DFT results

Q: What does QSGW with the vertex give for ZnBeTe2 [I-42d]?
A: The minimum direct band gap from QSGW with vertex corrections is 3.35 eV.